DFT results

Crystal; Symmetry; System; Theory; Remark; Surface energy [J/m2]
olivine-type BeAl2O4(211); -; -; r²SCAN+rVV10; may be polar; 2.52
ZrSnO4; P2/c; (111) surface; DFT-r2SCAN; -; 1.31
Tl2CrO4(100); Pnma, #62; no spin; r²SCAN+rVV10; perhaps lowered by a distortion; 0.33
Y2Rh2Zn; Immm; (101) surface; DFT-r2SCAN; -; 1.45